According to DFT-PBEsol, CoRu2PtNi3 [Imm2] has a magnetic moment of 0.23 μ_B/atom.
According to hybrid DFT (HSE06), Cs2RbCr3Se6 [Cm] has a magnetic moment of 0.75 μ_B/atom.
At the DFT (r2SCAN) level, the (110) surface of ScZr4Co5 [P4/mmm] (8.9 Å film) shows a magnetic moment of 0.26 μ_B/atom.
At the DFT (r2SCAN) level, the ZnVO₃(001) surface [Pnma, #62] (7.5 Å thick layer) shows a magnetic moment of 0.20 μ_B/atom.
At the mBEEF level, Ti3RhCo4Ir4 [P2/m] shows a magnetic moment of 0.58 μ_B/atom.
According to hybrid DFT (HSE06), the vanadium dioxide(100) surface [I4/m, #87] (15.0 Å thick layer) has a magnetic moment of 0.33 μ_B/atom.
At the DFT (r2SCAN) level, CaMgFe6O10 [Amm2] shows a magnetic moment of 1.56 μ_B/atom.
According to r2SCAN+rVV10, the (001) surface of Pt2NiCu3 [I41/amd] (5.5 Å film) (remark: doubtful) has a magnetic moment of 0.22 μ_B/atom.
At the DFT (r2SCAN) level, a (110)-oriented film of W₂Mo₃ (ca. 9 Å thick, outermost molybdenum exchanged for cobalt) shows a magnetic moment of 0.54 μ_B/atom.
At the hybrid DFT (HSE06) level, the (001) surface of Co3Ni [Pmmn] (12.8 Å film) (remark: doubtful: the run may have ended in a false, metastable or unconverged electronic or spin state) shows a magnetic moment of 1.63 μ_B/atom.
According to hybrid DFT (HSE06), the YFeGe(100) surface [I4/mmm, #139] (6.0 Å thick layer) has a magnetic moment of 0.71 μ_B/atom.
According to MS0, Nb₂TiVS₂O₆ [Amm2, #38] has a magnetic moment of 0.17 μ_B/atom.